First-principles data

Cs2NiIClBr2 [Pm] | DFT (PBEsol) (remark: doubtful) | effective mass of electrons 1.22 m0